Simulation summary

compound & case & theory & remark & core-level Cu 2p3/2 binding energy (from the Fermi level, calibrated to one measured line) [eV] & core-level Cu 2p3/2 binding-energy shift (relative to the substrate's own line) [eV] \\
\hline
clean Cu(111) & surface Cu atom (bonded to 9 Cu, and to O of the adsorbate; 0.1 Å above the adsorbate-free surface's top heavy atom; one of 3 alike) beside intact adsorbed Ti(OiPr)4, 0.67 nm⁻² coverage & PBEsol ΔSCF on r2SCAN+rVV10 geometries & its lab check passed, but had no case like this & 932.53 & -0.28 \\